DFT results

- Nb₆NiAu (Pm3̄), neutral vacant Au site (Va_{Au}), 32-atom cell: DFT-r2SCAN density of states within about 0.4 eV of the Fermi level 1.107 states/eV per atom
- Co2Ni2GeSi3 (Pm), neutral Si vacancy (next to 4 Co, 2 Ni and 2 Si), 32-atom cell: DFT-PBEsol density of states within about 0.4 eV of the Fermi level 0.461 states/eV per atom